DFT results

According to DFT-HSE06, a vacancy–nitrogen defect pair (V_Al–N_O) in theta-Al2O3 (charge -2, spin 1, on the Al site with 4 O at a mean 1.77 Å and the O site with 3 Al at a mean 1.83 Å, about Cs symmetry, nucleus: O with 3 Al at 1.76 to 1.85 Å, 2.7 Å from the atom with the most spin, mean of 2 alike) has a ¹⁷O A_iso of -5.30 MHz, a ¹⁷O anisotropic HFCC A_aniso (A∥ = A_iso + 2A_aniso) of -2.15 MHz, an e²qQ/h for ¹⁷O of 4.07 MHz, an EFG asymmetry parameter η of 0.17, a net spin within the atom's Voronoi cell of 0.021 electrons and a N_s↑ − N_s↓ in the atom's PAW sphere of 0.001 electrons.

At the DFT-r2SCAN level, an In atom (bonded to 5 O; 3.83 Å from the defect) at an O vacancy (charge +2; the missing O was bonded to 1 Ga and 3 Zn; nearest metals Zn at 1.7 Å, Zn at 2.4 Å, Ga at 2.4 Å, Zn at 3.0 Å and Ga at 3.3 Å) in amorphous In-Ga-Zn oxide (In:Ga:Zn = 1:1:2) (remark: such values missed their lab check, which had only other elements; a learned potential made the glass; includes a lasting rearrangement of the glass) shows a QCC C_Q for In-115 of 306 MHz and an EFG asymmetry parameter η of 0.79.

According to r²SCAN+rVV10, the band of the antisymmetric N-H stretch of hydrogen-bonded NH2 bonded to Hf and Si (mixed with the N-H stretch of weakly hydrogen-bonded NH2 bonded to Hf and Si; one mode per cell) at the reacting site after the step N-H* + HfI4 → N-HfI3* + HI on β-Si3N4(0001) functionalized with NH2 at 6.0/nm² and NH at 6.0/nm² (1.5 nm² cell) (remark: such values missed their lab check in r2SCAN+rVV10; the product may have lower forms; rough for a hydrogen-bonded group) has a ν_anh (Morse estimate) of 3324 cm-1.

At the DFT-r2SCAN level, a hydrogen–chlorine defect pair (H_i–Cl_S) in tungstenite (WS2) in P63/mmc (2H polytype, at the measured lattice, charge -1, Cs symmetry, atom: the defect's H, with 2 W and 1 Cl as neighbours) shows an Einstein frequency along the stiffest axis (all other atoms fixed) of 1345 cm-1, an Einstein wavenumber along the intermediate principal axis (all other atoms fixed) of 1338 cm-1 and a lowest vibrational wavenumber from the single-atom partial Hessian (all other atoms frozen) of 857 cm-1.

According to r²SCAN+rVV10 on rev-vdW-DF2 geometries, an ordered monolayer of the carboxylic acid C3H6O2 (R-COOH → RCOO* + H*, R = ethyl, H* on a surface anion) on uncovered (110) surface of SnO2 with the rutile structure (3.11 molecules per nm², 2 per cell) (remark: this kind of calculation missed its lab check; sensitive to the slab's thickness; such changes were mostly too negative) has a work function change upon coating (vacuum level shift, no band bending) of -2.01 eV.

According to RPBE//r²SCAN+rVV10, the etch step CCl4(g) → CCl3 (on 1 Ru) + Cl (on 1 Ru), where the CCl3 is held only through its Cl, with no bond from its C to the surface (CCl4 breaking its C-Cl bond) on bare RuO2(110) (1.18 nm² cell) (remark: not checked against measurements; a far lower form of the product probably exists; its electronic state is in doubt; r2SCAN+rVV10's magnetism here may be an artefact) has an activation energy of the reverse reaction of 0.07 eV.

According to DFT-r2SCAN, a free-standing (010) nanofilm (thickness 3 nm) of NiSi in Pnma (18 atomic layers, with 3.5 H atoms/nm² adsorbed in an ordered layer on the top face, 300 K, current along [100], by projection on atomic spheres) has a ballistic conductance projected onto the H adsorbate, normalized to the total of 0.1 %, a proportion of the total ballistic conductance G_bal on the Ni and Si atoms of plane 1 from the top of 6.2 %, a proportion of the total ballistic conductance G_bal on the Ni and Si atoms of plane 2 from the top of 4.9 %, a proportion of the total ballistic conductance G_bal on the Ni and Si atoms of plane 3 from the top of 5.1 %, a proportion of the total ballistic conductance G_bal on the Ni and Si atoms of plane 4 from the top of 5.1 % and a proportion of the total ballistic conductance G_bal on the Ni and Si atoms of plane 5 from the top of 5.2 %.

At the r²SCAN+rVV10 level, the band of the bend of SH bonded to Zn (mixed with the bend of SH bonded to three Zn; one mode per cell) on zincblende ZnS(110) surface with one H2S adsorbed per surface Zn atom and 1/3 of the molecules dissociated to SH + H (1.2 nm² cell) (remark: not checked against measurements) shows an IR intensity per cell with the field normal to the surface of 4.9 km/mol.

According to DD-r²SCAN, a vacancy–aluminum defect pair (V_O–Al_Si) in HfSiO4 in I41/amd (in its lowest form at each charge) (remark: the supercell may bias an open shell's anisotropy; not checked against measurements) has a slope of the defect formation energy versus biaxial strain in the (001) plane (tensile positive) for charge state 0 of 8 meV/%, a rate of change of the formation energy with uniaxial-stress tensile strain along [100], q = 0, lowest value over orientations of -1 meV/% and a highest slope of formation energy vs. tensile strain among defect orientations, uniaxial stress along [100], charge 0 of 9 meV/%.

At the rev-vdW-DF2//r²SCAN+rVV10 level, the reaction Zn(CH3COO)* + F* → Zn vacancy + ZnF(CH3COO)(g) at a top Zn atom (originally bonded to 5 F) on ZnF2(110) facet (1.65 nm² cell) (remark: not checked against measurements) shows an energy cost of releasing the etch product from the surface into the gas phase of 3.57 eV.

According to r²SCAN ΔSCF on r²SCAN+rVV10 geometries, a C atom (bonded to 3 H and C; one of 2 alike) of intact adsorbed SiH3(NEt2) on Ru(0001) with 1 ML of H in fcc sites (coverage 0.99 per nm²) (remark: its lab check passed, but had no case like this; the hole is probably overscreened in this small cell) has a C 1s binding energy (referenced to the Fermi level, calibrated to one measured line) of 284.82 eV.

At the DFT-r2SCAN level, platinum replacing aluminum (Pt_Al) in IrAl in Pm-3m shows a Pt Bader charge of -0.57 e, a Pt magnetic moment of 0 μB, a defect relaxation volume of 4.7 Å³, a closest Pt-Ir contact of 2.69 angstrom and a closest Pt-Al contact of 2.94 angstrom.